DFT results

Rb4Pa3PuSe8 (space group R-3m)
functional: r2SCAN+rVV10
Pu-site μ_spin magnitude (incl. SOC): 4.89 Bohr magnetons
total spin moment (SOC included): 1.80 μB per formula unit

cubic LiBa₄Sb₃O₁₂ (space group Im3̄m, #229)
functional: DFT-r2SCAN
splitting of the top two valence bands: 0.00 eV